Computed values

rutile GeO2, S at the O position (SO), neutral charge state
functional: GGA-PBEsol
interatomic separation r(S-Ge) for the 3 Ge atoms closest to S: 2.15 angstrom
stretching force constant between sulfur and each of its 3 nearest germanium atoms: 15.2 eV/Å²
nearest-neighbor S–O distance: 2.64 angstrom
bond-stretching force constant k between S and its nearest O neighbor: 5.1 eV/Å²

2H-stacked WSe2 (P63/mmc) in which arsenic substitutes for 1.56% of the selenium atoms (impurity density 5.0×10²⁰ cm⁻³), layered crystal in bulk form, neutral dopant superlattice, r2SCAN+rVV10 cell parameters of the undoped host, SOC excluded
functional: LAK on r2SCAN+rVV10 geometries
remark: not checked against measurements; the sampled k-points may miss some valleys
penetration of the Fermi level into the valence band of the impurity-free host with as many holes in a uniform negative background: 0.265 eV

bare copper(111), reaction nPrCOOH → C4H7O2* + H* (by C-H scission; nPrCOOH = butanoic acid), surface cell area 0.88 nm²
functional: r2SCAN+rVV10
dTS(C–H) of the bond cleaved in the reaction: 1.73 angstrom
lower bound on ν_imag of the transition state: 955 cm^-1

surface-bound SiH3 on the (0001) facet of cobalt, supercell area of 0.85 nm²
functional: optB88-vdW//rev-vdW-DF2
remark: not checked against measurements
E_f per adsorbate at 1.2 nm⁻² (average, referenced to SiH4(g) and H2(g)): -1.49 eV
E_f per adsorbate at 2.4 nm⁻² (average, referenced to SiH4(g) and H2(g)): -1.35 eV

IrAl in Pm-3m, W at the Ir position (WIr)
functional: r²SCAN
defect relaxation volume (216-site supercell): 2.0 Å^3
nearest defect atom–Al distance: 2.57 angstrom
Bader charge of the W defect atom: -2.26 e

gas-phase dissociation ZnEt(NiPr2)⁻ → Zn(NiPr2)⁻ + C2H5
functional: ωB97M-V//ωB97X-D3(BJ)
remark: not checked against measurements; the ion is at best metastable
energy of dissociation at 0 K: 1.28 eV

amorphous In-Ga-Zn-O (In:Ga:Zn = 4:1:1), O atom (bonded to 2 In, 1 Ga and 1 Zn; 2.70 Å from the defect) at an O vacancy (charge +2; the missing O was bonded to 3 In and 1 Ga; nearest metals In at 2.2 Å, In at 2.3 Å, In at 2.4 Å, Ga at 2.4 Å and In at 3.1 Å)
functional: LAK on r2SCAN geometries
remark: such values missed their lab check; a learned potential made the glass
¹⁷O quadrupolar coupling constant C_Q: -2.36 MHz

the transition state of the gas-phase silylation IrCl3 + Si2H6 → Ir(SiH3)Cl2 + SiH3Cl, triplet path
functional: ωB97X-D3(BJ)
interatomic distance R(Ir-Cl) of the cleaving bond: 2.40 angstrom
Mayer bond order of the breaking Ir–Cl bond: 0.48
length of the Si-Si bond being cleaved: 2.67 angstrom
Si-Si Mayer bond order (breaking bond): 0.53
Ir-Si distance (forming bond): 2.28 angstrom
Mayer bond order of the forming Ir-Si bond: 0.88